Calculated properties

o-HfO2 (space group Pca21, orthorhombic), tantalum atom occupying a hafnium lattice site, net spin 1 μB at charge 0 and 2 μB at charge -1 | r2SCAN meta-GGA (remark: such barriers missed their lab check, and real ones can be far lower) | classical barrier for electron capture at charge state 0 (configuration-coordinate diagram): 0.00 eV | Marcus activation energy for electron capture by the defect in charge state 0: 0.00 eV